compound & case & method & remark & energy barrier for diffusion along the easiest path through the glass (highest point minus lowest-energy site) [eV] \\
\hline
amorphous GeSe2 network & one CO molecule, at the migration bottleneck of one glass model, centred 2.44 Å from the nearest atom before gas insertion, tightest contact 2.56 Å from guest C to host Se & r2SCAN+rVV10 & not checked against measurements; a learned potential made the glass; a lower path may be missing; counted from a lower form of the glass & 1.08 \\